Calculated properties

| Compound | Space group | System | Theory | Remark | Result |
|---|---|---|---|---|---|
| BaPdZn2 | R3m | (11-20) surface, 8.8 Å film | rev-vdW-DF2 | - | density of states within about 0.2 eV of the Fermi level 0.599 states/eV per atom |
| Sc4CuSeS2 | P2/m | - | MACE-MPA-0 (machine-learned potential) | - | volume 18.6 Å³/atom |
| trigonal Hf3S2Te4 | P3m1, trigonal | I atom occupying a Te lattice site (site 1 of 4), 1 out of 16 | HISS | - | density of states within about 0.4 eV of the Fermi level 0.167 states/eV per atom |
| trigonal PbHgSSe | P3m1, trigonal | Ga atom occupying a Pb lattice site, 1 out of 9 | PET-OMAD-S (machine-learned potential) | - | substitution energy 0.27 eV |
| monoclinic SrPt3P | C2/m, monoclinic | Ba atom occupying a Sr lattice site, 1 out of 6 | r²SCAN | doubtful: the cells may differ in a second way, such as a distortion that only some of them made, so their differences needn't come from the stated change | mean distance from the doped site to its 16 nearest neighbours 3.364 Å; change in volume per atom 1.607 % |
| tetragonal Ge5Si7 | P-4m2, tetragonal | Sn atom occupying a Si lattice site (site 1 of 4), 1 out of 28 | HSE06 | - | substitution energy 0.42 eV |
| trigonal TaTi2SiC4 (11-20) surface | P3m1, trigonal | slab thickness = 6.5 Å | HSE06 | - | density of states within about 0.2 eV of the Fermi level 0.208 states/eV per atom |
| MgPd7Sb2As2 | C2/m | - | PET-MAD-S 1.6 (machine-learned potential) | - | energy of formation -0.40 eV/atom |